Calculated properties

formula  space group  case  functional  result
C2 Hf2 Ti1 W3  P3m1  ε_biax = +2.25% in the (0001) plane  SCAN+rVV10  density of electronic states g(E) within roughly 0.2 eV on either side of the Fermi level 0.913 states/eV per atom
Ni1 Zn7  Fm3̄m  ε_biax = -3.6% in the (111) plane  r²SCAN-L  density of electronic states g(E) within roughly 0.2 eV on either side of the Fermi level 0.290 states/eV per atom
O6 Os1 Sr2 Ti1  Fm3̄m  -  r²SCAN+SOC  density of electronic states g(E) within roughly 0.2 eV on either side of the Fermi level 0.379 states/eV per atom
C1 N2 Nb1 W2  Amm2  -  PBEsol  density of electronic states g(E) within roughly 0.2 eV on either side of the Fermi level 0.316 states/eV per atom
TaC  F-43m  -  LAK  density of electronic states g(E) within roughly 0.2 eV on either side of the Fermi level 0.300 states/eV per atom; ⟨v_F⟩ 7.968 10⁵ m/s
B2 Mo1 Nb1  Amm2  -  r2SCAN  density of electronic states g(E) within roughly 0.2 eV on either side of the Fermi level 0.373 states/eV per atom; ⟨v_F⟩ 5.736 10⁵ m/s
Au2 In4 Sn1  I4mm  [001] axis strained uniaxially by -1.2%  PBEsol  density of electronic states g(E) within roughly 0.2 eV on either side of the Fermi level 0.428 states/eV per atom; energy relative to the unstrained structure 0.436 meV per atom; σ (uniaxial, tension positive) -0.446 GPa
CaRuN3  Cmcm  on the lattice of CaFeN3  OFR2  density of electronic states g(E) within roughly 0.2 eV on either side of the Fermi level 0.453 states/eV per atom
Ni3 Pt1 S6  R3  -  r2SCAN  density of electronic states g(E) within roughly 0.2 eV on either side of the Fermi level 0.565 states/eV per atom
As2 Ca1 Pd2 Sc1  P3̄m1  -  TM  density of electronic states g(E) within roughly 0.2 eV on either side of the Fermi level 0.334 states/eV per atom
Au3AsO6  Cmmm  -  PBEsol  density of electronic states g(E) within roughly 0.2 eV on either side of the Fermi level 0.474 states/eV per atom
Ag2 As1 Pd5  I4/mmm  ε_biax = -0.75% in the (110) plane  r2SCAN  density of electronic states g(E) within roughly 0.2 eV on either side of the Fermi level 0.456 states/eV per atom; energy relative to the unstrained structure 0.378 meV per atom; mean in-plane stress (negative in compression) -0.518 GPa
HfAlS2  R-3m  -  r2SCAN  density of electronic states g(E) within roughly 0.2 eV on either side of the Fermi level 0.395 states/eV per atom; modulus of rigidity (Hill average) 36.44 GPa; Young's modulus (Voigt–Reuss–Hill average) 82.06 GPa; second-order elastic constant C11 104.2 GPa; second-order elastic constant C12 22.37 GPa; second-order elastic constant C13 -10.59 GPa
I1 In1 Y1  P3̄m1  -  r2SCAN  density of electronic states g(E) within roughly 0.2 eV on either side of the Fermi level 0.109 states/eV per atom
Ba1 P2 Ti1  R3̄m  -  r2SCAN  density of electronic states g(E) within roughly 0.2 eV on either side of the Fermi level 0.219 states/eV per atom; ⟨v_F⟩ 4.899 10⁵ m/s; modulus of rigidity (Hill average) 41.53 GPa; Young's modulus (Voigt–Reuss–Hill average) 105.0 GPa; second-order elastic constant C11 117.6 GPa; second-order elastic constant C12 37.90 GPa
Cd3 Ge1 Te4  Pm3̄m  -  rSCAN  density of electronic states g(E) within roughly 0.2 eV on either side of the Fermi level 0.278 states/eV per atom